Relaxed structures from a DFT study of CH3 adsorbed on Al-terminated γ-TiAl(110) precovered with 4.4 N(CH3)2 per nm²

They can include metastable forms and reference structures, such as a clean host or a free molecule. Learned potentials proposed many of the starting structures, and made any amorphous part.

A slab (Al48C13H39N6Ti36), relaxed in rev-vdW-DF2 with the first 48 atoms held:
142
Lattice="12.1905 0 0 -4.0635 11.2331 0 0 0 25" pbc="T T F"
Al 0 1.404 6
Al 4.064 1.404 6
Al 8.127 1.404 6
Al 0 4.212 6
Al 4.064 4.212 6
Al 8.127 4.212 6
Al 0 7.021 6
Al 4.064 7.021 6
Al 8.127 7.021 6
Al 0 9.829 6
Al 4.064 9.829 6
Al 8.127 9.829 6
Ti 2.032 0 7.404
Ti 6.095 0 7.404
Ti 10.159 0 7.404
Ti 2.032 2.808 7.404
Ti 6.095 2.808 7.404
Ti 10.159 2.808 7.404
Ti -2.032 5.617 7.404
Ti 2.032 5.617 7.404
Ti 6.095 5.617 7.404
Ti -2.032 8.425 7.404
Ti 2.032 8.425 7.404
Ti 6.095 8.425 7.404
Al 0 1.404 8.808
Al 4.064 1.404 8.808
Al 8.127 1.404 8.808
Al 0 4.212 8.808
Al 4.064 4.212 8.808
Al 8.127 4.212 8.808
Al 0 7.021 8.808
Al 4.064 7.021 8.808
Al 8.127 7.021 8.808
Al 0 9.829 8.808
Al 4.064 9.829 8.808
Al 8.127 9.829 8.808
Ti 2.032 0 10.212
Ti 6.095 0 10.212
Ti 10.159 0 10.212
Ti 2.032 2.808 10.212
Ti 6.095 2.808 10.212
Ti 10.159 2.808 10.212
Ti -2.032 5.617 10.212
Ti 2.032 5.617 10.212
Ti 6.095 5.617 10.212
Ti -2.032 8.425 10.212
Ti 2.032 8.425 10.212
Ti 6.095 8.425 10.212
Al 0.006 1.408 11.597
Al 4.022 1.355 11.643
Al 8.161 1.459 11.642
Al 0.04 4.238 11.617
Al 4.049 4.177 11.604
Al 0.021 7.024 11.642
Al 4.065 7.027 11.566
Al 8.11 7.004 11.641
Al 8.097 9.8 11.608
Al 4.074 9.868 11.615
Al 8.113 4.181 11.662
Al 0.007 9.855 11.65
Ti 2.14 5.609 12.94
Ti 6.01 8.44 12.929
Ti 6.239 0.054 13.012
Ti 5.912 2.761 13.03
Ti 10.37 2.828 13.032
Ti 6.042 5.572 13.028
Ti 10.121 5.573 12.976
Ti -1.988 8.435 12.962
Ti 2.066 8.471 13.025
Ti -2.231 11.21 13.014
Ti 10.197 0.042 13.062
Ti 2.02 2.778 13.089
Al 4.066 7.051 14.234
Al 8.226 1.453 14.429
Al 8.082 4.228 14.433
Al 8.128 6.959 14.386
Al -0.003 7.06 14.404
Al 0.021 9.8 14.411
Al 3.935 1.345 14.469
Al 0.151 4.297 14.484
Al 8.016 9.731 14.468
Al 3.993 4.224 14.717
Al 4.152 9.863 14.716
Al 0.027 1.397 14.751
N 8.126 2.839 15.886
N 0.138 5.758 15.929
N 8.042 8.261 15.909
N -0.045 11.15 15.9
H 6.11 0.097 16.084
H 6.026 2.668 16.124
H 2.226 6.059 16.125
H 10.218 2.973 16.234
H 5.949 8.054 16.158
H -1.943 5.598 16.3
H -2.057 8.322 16.254
H -2.128 10.957 16.275
N -0.047 1.341 16.605
N 4.075 4.362 16.571
H 4.681 6.375 16.644
C 6.922 2.82 16.736
C 4.131 9.934 16.746
H 7.015 10.769 16.692
C 1.18 11.107 16.716
C 9.282 2.908 16.8
C 1.334 6.015 16.756
C 6.865 7.995 16.756
C 9.196 8.248 16.822
C -1.18 10.985 16.826
H 3.372 2.419 16.924
H 0.965 3.155 16.92
C -1.002 5.686 16.86
H 3.769 10.903 17.124
H 6.939 6.984 17.194
H 3.485 9.148 17.174
H 5.135 9.803 17.162
H 1.32 10.104 17.159
H 6.818 3.778 17.276
C 4.501 5.519 17.313
H 1.226 6.979 17.289
C 11.546 0.273 17.363
H 9.315 2.005 17.434
H 9.195 7.313 17.406
H -1.055 10.053 17.402
H 5.188 0.608 17.537
H 7.002 2.012 17.485
C 0.465 2.355 17.488
C 3.759 3.288 17.477
H 9.186 3.785 17.465
H -0.895 4.819 17.531
H 1.47 5.22 17.509
H -1.03 6.59 17.489
H -3.061 9.084 17.536
H 2.847 0.582 17.551
H 6.809 8.717 17.588
H 5.446 5.34 17.874
H 10.75 0.635 18.048
H -3.964 10.985 18.006
H -0.34 2.809 18.109
H 4.64 2.96 18.072
H 3.745 5.83 18.067
H 1.206 1.944 18.207
H 2.983 3.585 18.215

A slab (Al48C13H39N6Ti36), relaxed in rev-vdW-DF2 with the first 48 atoms held:
142
Lattice="12.1905 0 0 -4.0635 11.2331 0 0 0 25" pbc="T T F"
Al 0 1.404 6
Al 4.064 1.404 6
Al 8.127 1.404 6
Al 0 4.212 6
Al 4.064 4.212 6
Al 8.127 4.212 6
Al 0 7.021 6
Al 4.064 7.021 6
Al 8.127 7.021 6
Al 0 9.829 6
Al 4.064 9.829 6
Al 8.127 9.829 6
Ti 2.032 0 7.404
Ti 6.095 0 7.404
Ti 10.159 0 7.404
Ti 2.032 2.808 7.404
Ti 6.095 2.808 7.404
Ti 10.159 2.808 7.404
Ti -2.032 5.617 7.404
Ti 2.032 5.617 7.404
Ti 6.095 5.617 7.404
Ti -2.032 8.425 7.404
Ti 2.032 8.425 7.404
Ti 6.095 8.425 7.404
Al 0 1.404 8.808
Al 4.064 1.404 8.808
Al 8.127 1.404 8.808
Al 0 4.212 8.808
Al 4.064 4.212 8.808
Al 8.127 4.212 8.808
Al 0 7.021 8.808
Al 4.064 7.021 8.808
Al 8.127 7.021 8.808
Al 0 9.829 8.808
Al 4.064 9.829 8.808
Al 8.127 9.829 8.808
Ti 2.032 0 10.212
Ti 6.095 0 10.212
Ti 10.159 0 10.212
Ti 2.032 2.808 10.212
Ti 6.095 2.808 10.212
Ti 10.159 2.808 10.212
Ti -2.032 5.617 10.212
Ti 2.032 5.617 10.212
Ti 6.095 5.617 10.212
Ti -2.032 8.425 10.212
Ti 2.032 8.425 10.212
Ti 6.095 8.425 10.212
Al 0.029 1.42 11.636
Al 4.045 1.401 11.575
Al 4.072 4.249 11.605
Al 8.094 4.166 11.628
Al 0.019 4.259 11.634
Al -0.027 6.974 11.639
Al 8.123 6.994 11.599
Al 4.098 7.072 11.636
Al -0.024 9.803 11.621
Al 8.153 9.835 11.58
Al 8.122 1.401 11.665
Al 4.062 9.823 11.671
Ti 10.223 0.004 13.033
Ti 5.965 2.819 12.963
Ti 10.283 2.826 13
Ti 2.062 2.873 13.009
Ti 9.965 5.565 13.016
Ti 2.208 5.683 13.023
Ti -2.042 8.369 13.042
Ti 1.879 8.389 13.023
Ti 6.249 8.417 12.97
Ti -2.009 11.226 12.971
Ti 1.951 11.218 13.031
Ti 6.104 5.621 13.1
Al 3.995 1.416 14.251
Al 8.199 9.84 14.258
Al 8.131 1.344 14.399
Al 0.078 4.225 14.403
Al 4.013 9.883 14.398
Al 8.04 4.124 14.491
Al -0.118 6.982 14.451
Al 4.181 7.102 14.479
Al 0.089 1.407 14.66
Al 4.07 4.221 14.705
Al 8.146 7.028 14.742
Al -0.1 9.841 14.677
N 8.098 2.655 15.912
N -0.036 5.577 15.892
N 4.119 8.56 15.89
H 6.215 8.746 16.141
H 5.995 2.655 16.235
H 10.206 2.673 16.166
H 10.074 5.259 16.171
H 2.054 5.81 16.184
H 2.023 8.406 16.189
N -0.063 9.975 16.526
H 4.783 0.691 16.596
N 3.993 4.146 16.555
N 8.158 7.15 16.594
C 0.276 1.183 16.662
H 2.958 2.314 16.688
C 5.302 8.795 16.742
H -3.233 9.105 16.748
C 6.923 2.493 16.796
C 9.299 2.503 16.759
C -1.207 5.381 16.771
C 1.147 5.635 16.774
H 4.992 5.971 16.85
C 2.934 8.589 16.771
H 1.218 0.647 16.871
H 7.385 5.218 16.897
H -0.863 8.072 16.892
H 11.639 0.575 17.066
H 6.915 1.48 17.236
H 9.349 1.482 17.181
H 0.302 2.134 17.221
H 5.24 9.792 17.22
C 3.423 3.074 17.334
H 1.258 4.683 17.316
H 2.844 9.577 17.257
C 0.409 11.113 17.27
H -1.053 4.486 17.396
C 4.489 5.18 17.427
H -1.345 6.243 17.445
C 8.517 8.312 17.375
C -0.405 8.912 17.434
C 7.766 6.076 17.472
H 1.027 6.44 17.517
H 5.36 8.038 17.543
H 6.965 3.22 17.626
H 9.268 3.219 17.599
H 3.031 7.826 17.562
H 7.645 8.743 17.913
H 1.289 10.863 17.904
H 3.691 0.271 17.955
H 4.189 2.58 17.969
H 2.638 3.436 18.032
H 3.674 5.644 18.027
H 0.482 8.536 17.991
H 8.611 5.725 18.107
H 5.223 4.784 18.159
H 6.963 6.386 18.173
H 9.26 8.055 18.155
H -1.129 9.253 18.201

A slab (Al48C13H39N6Ti36), relaxed in rev-vdW-DF2 with the first 48 atoms held:
142
Lattice="12.1905 0 0 -4.0635 11.2331 0 0 0 25" pbc="T T F"
Al 0 1.404 6
Al 4.064 1.404 6
Al 8.127 1.404 6
Al 0 4.212 6
Al 4.064 4.212 6
Al 8.127 4.212 6
Al 0 7.021 6
Al 4.064 7.021 6
Al 8.127 7.021 6
Al 0 9.829 6
Al 4.064 9.829 6
Al 8.127 9.829 6
Ti 2.032 0 7.404
Ti 6.095 0 7.404
Ti 10.159 0 7.404
Ti 2.032 2.808 7.404
Ti 6.095 2.808 7.404
Ti 10.159 2.808 7.404
Ti -2.032 5.617 7.404
Ti 2.032 5.617 7.404
Ti 6.095 5.617 7.404
Ti -2.032 8.425 7.404
Ti 2.032 8.425 7.404
Ti 6.095 8.425 7.404
Al 0 1.404 8.808
Al 4.064 1.404 8.808
Al 8.127 1.404 8.808
Al 0 4.212 8.808
Al 4.064 4.212 8.808
Al 8.127 4.212 8.808
Al 0 7.021 8.808
Al 4.064 7.021 8.808
Al 8.127 7.021 8.808
Al 0 9.829 8.808
Al 4.064 9.829 8.808
Al 8.127 9.829 8.808
Ti 2.032 0 10.212
Ti 6.095 0 10.212
Ti 10.159 0 10.212
Ti 2.032 2.808 10.212
Ti 6.095 2.808 10.212
Ti 10.159 2.808 10.212
Ti -2.032 5.617 10.212
Ti 2.032 5.617 10.212
Ti 6.095 5.617 10.212
Ti -2.032 8.425 10.212
Ti 2.032 8.425 10.212
Ti 6.095 8.425 10.212
Al -0.026 1.355 11.609
Al 4.078 1.428 11.63
Al 8.142 1.413 11.639
Al 0.008 4.188 11.572
Al 4.049 4.204 11.625
Al 8.15 4.269 11.634
Al 0.035 7.031 11.588
Al 4.032 7.027 11.638
Al 4.049 9.827 11.617
Al 0.014 9.852 11.608
Al 8.124 7.015 11.682
Al 8.114 9.793 11.718
Ti 1.96 2.781 12.909
Ti 6.095 0.068 13.045
Ti 10.168 2.797 13.03
Ti 6.192 2.881 12.989
Ti -1.839 5.626 12.962
Ti 2.006 5.596 13.032
Ti -1.942 8.391 13.034
Ti 1.988 8.414 13.028
Ti -2.009 11.228 13
Ti 5.932 5.653 13.053
Ti 6.025 8.408 13.124
Ti 6.028 11.175 13.08
Al 0.042 1.356 14.287
Al 0.036 4.156 14.295
Al 3.853 9.83 14.309
Al 0.012 9.876 14.327
Al 4.049 1.414 14.422
Al 8.179 4.25 14.376
Al 8.266 7.046 14.426
Al 4.005 4.181 14.453
Al 8.022 1.455 14.645
Al 0.193 7.039 14.733
Al 3.592 6.981 14.826
Al -3.082 9.741 15.031
C 5.805 9.83 15.018
H 6.494 10.742 15.039
H 6.46 8.89 15.058
N 8.239 5.603 15.839
N 3.943 2.765 15.921
H 1.824 2.698 16.143
H -1.85 5.529 16.134
H 6.14 5.652 16.079
H 5.44 9.853 16.063
H 6.041 2.674 16.295
H 10.143 2.574 16.362
N 8.393 1.402 16.468
N 0.141 7.104 16.583
C 7.042 5.578 16.698
C 9.42 5.579 16.726
N 3.713 7.156 16.665
H -0.579 9.081 16.749
H 2.978 9.131 16.683
C 5.092 2.622 16.844
C 2.724 2.807 16.761
H 0.936 5.171 16.825
N -3.433 9.908 16.814
H 2.101 0.158 16.969
H 6.769 0.155 16.971
H 7.307 8.397 17.025
C 9.606 1.919 17.064
H 4.313 5.191 17.081
H 2.665 3.76 17.312
H 7.009 4.643 17.284
H 9.451 6.494 17.343
C 7.65 0.626 17.434
H 10.305 1.103 17.36
H 5.034 1.649 17.361
H 9.372 4.708 17.401
C 0.492 5.983 17.423
H 7.058 6.42 17.409
C -0.34 8.207 17.379
C 3.393 8.373 17.368
H 2.749 1.994 17.504
H 5.078 3.408 17.618
C 4.08 6.127 17.605
C 7.841 9.146 17.628
C -2.718 10.894 17.595
H -1.267 7.957 17.94
H 4.28 8.808 17.882
H 4.209 11.055 17.883
H 0.676 0.447 18.007
H 9.39 2.497 17.988
H -0.386 5.568 17.967
H 0.412 8.53 18.129
H 7.076 9.793 18.111
H 1.229 6.272 18.198
H 4.965 6.407 18.215
H 2.627 8.204 18.154
H 7.3 1.253 18.282
H 3.262 5.916 18.326
H 8.368 8.61 18.448
H -2.192 10.427 18.454

A slab (Al48C13H39N6Ti36), relaxed in rev-vdW-DF2 with the first 48 atoms held:
142
Lattice="12.1905 0 0 -4.0635 11.2331 0 0 0 25" pbc="T T F"
Al 0 1.404 6
Al 4.064 1.404 6
Al 8.127 1.404 6
Al 0 4.212 6
Al 4.064 4.212 6
Al 8.127 4.212 6
Al 0 7.021 6
Al 4.064 7.021 6
Al 8.127 7.021 6
Al 0 9.829 6
Al 4.064 9.829 6
Al 8.127 9.829 6
Ti 2.032 0 7.404
Ti 6.095 0 7.404
Ti 10.159 0 7.404
Ti 2.032 2.808 7.404
Ti 6.095 2.808 7.404
Ti 10.159 2.808 7.404
Ti -2.032 5.617 7.404
Ti 2.032 5.617 7.404
Ti 6.095 5.617 7.404
Ti -2.032 8.425 7.404
Ti 2.032 8.425 7.404
Ti 6.095 8.425 7.404
Al 0 1.404 8.808
Al 4.064 1.404 8.808
Al 8.127 1.404 8.808
Al 0 4.212 8.808
Al 4.064 4.212 8.808
Al 8.127 4.212 8.808
Al 0 7.021 8.808
Al 4.064 7.021 8.808
Al 8.127 7.021 8.808
Al 0 9.829 8.808
Al 4.064 9.829 8.808
Al 8.127 9.829 8.808
Ti 2.032 0 10.212
Ti 6.095 0 10.212
Ti 10.159 0 10.212
Ti 2.032 2.808 10.212
Ti 6.095 2.808 10.212
Ti 10.159 2.808 10.212
Ti -2.032 5.617 10.212
Ti 2.032 5.617 10.212
Ti 6.095 5.617 10.212
Ti -2.032 8.425 10.212
Ti 2.032 8.425 10.212
Ti 6.095 8.425 10.212
Al -0.003 1.438 11.577
Al 4.057 1.359 11.6
Al 0.004 4.222 11.61
Al 4.056 4.213 11.565
Al 8.083 6.978 11.639
Al 4.073 7.051 11.595
Al 8.115 9.807 11.609
Al 4.099 9.868 11.631
Al 8.138 1.409 11.661
Al 8.123 4.22 11.665
Al 0.034 7.055 11.657
Al -0.019 9.786 11.654
Ti 2.092 2.81 12.857
Ti 10.286 0.003 12.96
Ti 6.04 2.807 12.952
Ti 5.901 5.61 13.006
Ti -1.934 5.665 12.988
Ti 2.126 5.66 13.047
Ti -2.21 8.389 13.022
Ti 2.214 8.459 13.025
Ti -2.059 11.192 13.031
Ti 1.937 11.197 12.99
Ti 6.095 8.412 13.102
Ti 10.158 2.841 13.164
Al 0.119 1.442 14.238
Al 0.154 4.261 14.276
Al 4.023 1.375 14.443
Al 8.053 1.433 14.402
Al 8.025 4.191 14.398
Al 0.103 7.025 14.446
Al -0.081 9.828 14.443
Al 4.019 4.127 14.472
Al 8.031 6.944 14.464
Al 4.18 9.907 14.465
Al 4.07 7.035 14.735
Al 8.108 9.835 14.703
C -0.801 2.868 15.674
H 10.281 2.89 15.651
N 8.202 0.114 15.92
N 8.11 5.508 15.924
N -0.02 8.424 15.89
N 3.889 2.723 15.972
H 10.307 0.257 16.103
H 1.785 2.686 16.146
H -1.964 5.54 16.088
H -2.114 8.185 16.146
H 2.067 8.627 16.236
H 6.12 0.009 16.305
H -0.512 2.004 16.305
H -0.481 3.728 16.307
H 6.021 5.489 16.342
H 5.97 2.677 16.351
H 1.083 0.517 16.607
H 2.726 5.276 16.626
N 3.955 6.971 16.59
N 8.192 9.93 16.561
C 9.415 0.315 16.736
C 9.342 5.398 16.729
C 2.669 2.614 16.79
C -1.214 8.348 16.75
C 1.133 8.548 16.802
C 7.068 0.081 16.858
C 5.024 2.648 16.908
C 6.981 5.4 16.869
H 7.263 8.085 16.89
H 5.014 8.745 16.938
H 9.377 1.297 17.244
H 9.4 4.405 17.215
H 2.654 1.645 17.318
C 3.29 5.923 17.315
H -1.336 9.287 17.317
C -3.446 11.032 17.297
H 7.026 4.432 17.397
H 1.007 9.437 17.445
H 7.062 0.997 17.474
H 4.973 1.711 17.49
H 9.348 6.161 17.525
H -1.099 7.525 17.477
H 1.189 7.665 17.46
C 4.497 7.949 17.494
C 7.744 8.897 17.454
H 3.094 10.455 17.543
H 5.431 10.771 17.517
H 2.625 3.407 17.555
H 4.997 3.486 17.624
H 7.038 6.192 17.635
H 12.044 0.333 17.912
H 4.001 5.296 17.899
H 8.581 8.464 18.049
H -2.655 10.711 18.012
H 2.565 6.323 18.058
H 3.704 8.415 18.122
H 5.228 7.507 18.205
H 7.004 9.272 18.194

A slab (Al48C13H39N6Ti36), relaxed in rev-vdW-DF2 with the first 48 atoms held:
142
Lattice="12.1905 0 0 -4.0635 11.2331 0 0 0 25" pbc="T T F"
Al 0 1.404 6
Al 4.064 1.404 6
Al 8.127 1.404 6
Al 0 4.212 6
Al 4.064 4.212 6
Al 8.127 4.212 6
Al 0 7.021 6
Al 4.064 7.021 6
Al 8.127 7.021 6
Al 0 9.829 6
Al 4.064 9.829 6
Al 8.127 9.829 6
Ti 2.032 0 7.404
Ti 6.095 0 7.404
Ti 10.159 0 7.404
Ti 2.032 2.808 7.404
Ti 6.095 2.808 7.404
Ti 10.159 2.808 7.404
Ti -2.032 5.617 7.404
Ti 2.032 5.617 7.404
Ti 6.095 5.617 7.404
Ti -2.032 8.425 7.404
Ti 2.032 8.425 7.404
Ti 6.095 8.425 7.404
Al 0 1.404 8.808
Al 4.064 1.404 8.808
Al 8.127 1.404 8.808
Al 0 4.212 8.808
Al 4.064 4.212 8.808
Al 8.127 4.212 8.808
Al 0 7.021 8.808
Al 4.064 7.021 8.808
Al 8.127 7.021 8.808
Al 0 9.829 8.808
Al 4.064 9.829 8.808
Al 8.127 9.829 8.808
Ti 2.032 0 10.212
Ti 6.095 0 10.212
Ti 10.159 0 10.212
Ti 2.032 2.808 10.212
Ti 6.095 2.808 10.212
Ti 10.159 2.808 10.212
Ti -2.032 5.617 10.212
Ti 2.032 5.617 10.212
Ti 6.095 5.617 10.212
Ti -2.032 8.425 10.212
Ti 2.032 8.425 10.212
Ti 6.095 8.425 10.212
Al 0.022 1.387 11.641
Al 4.035 1.382 11.598
Al 8.137 1.436 11.641
Al 0.026 4.233 11.624
Al 4.061 4.198 11.588
Al 0.018 6.992 11.63
Al 4.06 7.036 11.569
Al 8.113 7.03 11.647
Al 0.008 9.833 11.635
Al 8.129 9.808 11.64
Al 4.045 9.866 11.636
Al 8.112 4.194 11.651
Ti 2.161 5.598 12.949
Ti 5.998 8.452 12.947
Ti 6.106 0.031 13.035
Ti 5.968 2.803 12.966
Ti 10.303 2.814 13.004
Ti 6.058 5.619 13.026
Ti 10.073 5.601 12.992
Ti -1.925 8.411 12.999
Ti 2.009 8.43 13.036
Ti 10.192 0.012 13.061
Ti 2.029 2.798 13.059
Ti -2.053 11.194 13.072
Al 4.055 7.053 14.247
Al 4.014 1.398 14.287
Al 8.195 1.418 14.399
Al 0.099 4.249 14.44
Al 0.028 7.008 14.416
Al 8.113 6.982 14.424
Al 8.046 4.209 14.464
Al 8.082 9.759 14.462
Al -0.019 1.375 14.681
Al 4.073 4.222 14.698
Al 0.093 9.848 14.696
Al 3.95 9.849 14.695
N 8.086 2.76 15.879
N 0.108 5.659 15.91
N 8.035 8.327 15.909
H 5.989 2.537 16.088
H 2.198 5.948 16.13
H 5.924 8.262 16.121
H 10.18 2.875 16.255
H -1.984 5.544 16.259
H -2.057 8.38 16.287
N 0.026 1.286 16.531
N 0.007 9.982 16.542
H 2.568 0.226 16.619
N 4.164 4.335 16.551
H 4.733 6.362 16.614
C 6.878 2.633 16.718
C 6.823 8.166 16.74
C 3.943 10.028 16.706
H 6.887 10.856 16.675
C 9.235 2.806 16.807
H 1.278 2.94 16.764
C -1.045 5.59 16.83
C 1.32 5.75 16.754
C 9.186 8.294 16.835
H 3.551 2.36 16.918
H 1.491 8.534 16.877
H 3.058 10.625 16.979
H 4.833 10.556 17.077
H 6.826 7.17 17.217
H 3.872 9.066 17.242
C 11.538 0.292 17.321
H 1.489 4.816 17.309
C 4.564 5.506 17.287
C -0.824 10.897 17.288
H 6.958 1.743 17.368
H 9.249 1.894 17.425
C 0.701 2.232 17.376
H 6.766 3.525 17.359
H 9.174 7.356 17.415
C 0.771 9.147 17.437
C 3.87 3.259 17.463
H 9.136 3.672 17.485
H -0.968 4.698 17.473
H -1.058 6.475 17.485
H 1.206 6.56 17.488
H 6.789 8.922 17.541
H -3.075 9.127 17.552
H 5.511 5.346 17.85
H 3.851 0.38 17.875
H 8.185 10.919 17.921
H -0.01 2.806 18.013
H 3.799 5.806 18.037
H 0.112 8.473 18.031
H -1.458 10.361 18.026
H 10.836 0.749 18.052
H 1.407 1.735 18.073
H 4.744 2.986 18.091
H 3.06 3.529 18.174
H 1.344 9.748 18.173

A slab (Al48C12H36N6Ti36), relaxed in rev-vdW-DF2 with the first 48 atoms held:
138
Lattice="12.1905 0 0 -4.0635 11.2331 0 0 0 25" pbc="T T F"
Al 0 1.404 6
Al 4.064 1.404 6
Al 8.127 1.404 6
Al 0 4.212 6
Al 4.064 4.212 6
Al 8.127 4.212 6
Al 0 7.021 6
Al 4.064 7.021 6
Al 8.127 7.021 6
Al 0 9.829 6
Al 4.064 9.829 6
Al 8.127 9.829 6
Ti 2.032 0 7.404
Ti 6.095 0 7.404
Ti 10.159 0 7.404
Ti 2.032 2.808 7.404
Ti 6.095 2.808 7.404
Ti 10.159 2.808 7.404
Ti -2.032 5.617 7.404
Ti 2.032 5.617 7.404
Ti 6.095 5.617 7.404
Ti -2.032 8.425 7.404
Ti 2.032 8.425 7.404
Ti 6.095 8.425 7.404
Al 0 1.404 8.808
Al 4.064 1.404 8.808
Al 8.127 1.404 8.808
Al 0 4.212 8.808
Al 4.064 4.212 8.808
Al 8.127 4.212 8.808
Al 0 7.021 8.808
Al 4.064 7.021 8.808
Al 8.127 7.021 8.808
Al 0 9.829 8.808
Al 4.064 9.829 8.808
Al 8.127 9.829 8.808
Ti 2.032 0 10.212
Ti 6.095 0 10.212
Ti 10.159 0 10.212
Ti 2.032 2.808 10.212
Ti 6.095 2.808 10.212
Ti 10.159 2.808 10.212
Ti -2.032 5.617 10.212
Ti 2.032 5.617 10.212
Ti 6.095 5.617 10.212
Ti -2.032 8.425 10.212
Ti 2.032 8.425 10.212
Ti 6.095 8.425 10.212
Al 0.009 1.42 11.605
Al 4.022 1.359 11.64
Al 8.16 1.453 11.65
Al 0.039 4.244 11.63
Al 4.051 4.177 11.6
Al 4.066 7.027 11.569
Al 8.109 6.994 11.633
Al 8.105 9.81 11.601
Al 4.075 9.866 11.602
Al 8.108 4.179 11.66
Al 0.015 7.015 11.65
Al 0.003 9.847 11.654
Ti 6.051 8.423 12.896
Ti 6.213 0.062 12.992
Ti 5.907 2.771 13.034
Ti 10.35 2.847 13.032
Ti 2.166 5.598 12.958
Ti 6.04 5.564 13.03
Ti 10.082 5.582 13
Ti -2.023 8.425 12.973
Ti 2.066 8.45 13.025
Ti -2.214 11.215 13.02
Ti 10.208 0.044 13.052
Ti 2.035 2.78 13.11
Al 4.089 7.059 14.254
Al 4.116 9.855 14.317
Al 8.056 4.222 14.446
Al 8.059 6.983 14.426
Al -0.003 7.06 14.404
Al -0.015 9.789 14.402
Al 3.98 1.315 14.487
Al 8.229 1.417 14.456
Al 0.134 4.294 14.48
Al 8.059 9.747 14.455
Al 0.019 1.407 14.736
Al 4.022 4.213 14.732
N 8.115 2.82 15.893
N 0.118 5.753 15.925
N 7.928 8.338 15.935
N 0.048 11.095 15.929
H 6.019 2.6 16.133
H 2.214 5.987 16.127
H 5.813 8.355 16.141
H 2.165 11.185 16.114
H 10.204 2.993 16.25
H -1.968 5.632 16.283
H -2.179 8.28 16.303
H -2.043 11.025 16.329
N -0.069 1.354 16.589
N 4.097 4.342 16.588
C 6.911 2.777 16.744
H 4.683 6.36 16.652
H 6.781 10.925 16.671
C 1.282 10.983 16.735
C 9.264 2.938 16.811
C -1.03 5.72 16.849
C 1.318 5.979 16.754
C 6.709 8.224 16.762
H 3.428 2.387 16.947
H 1.08 3.083 16.892
C 9.069 8.255 16.866
C -1.087 10.949 16.865
H 6.671 7.23 17.239
H 1.382 9.963 17.154
C 11.44 0.333 17.34
H 6.786 3.736 17.277
C 4.512 5.505 17.326
H 1.24 6.951 17.278
H 9.151 3.839 17.439
H 9.015 7.317 17.446
H -1.028 9.974 17.38
H 7.011 1.977 17.497
H 9.299 2.063 17.482
C 0.526 2.325 17.468
C 3.791 3.268 17.497
H -0.941 4.868 17.543
H 1.424 5.186 17.515
H -1.053 6.641 17.454
H 3.012 0.499 17.641
H 5.317 0.465 17.575
H 6.704 8.982 17.562
H -3.141 9.093 17.583
H 5.462 5.338 17.884
H 8.082 10.928 17.918
H 10.743 0.763 18.091
H -0.238 2.843 18.091
H 4.672 2.96 18.104
H 3.755 5.811 18.081
H 1.24 1.86 18.181
H 3.003 3.554 18.226
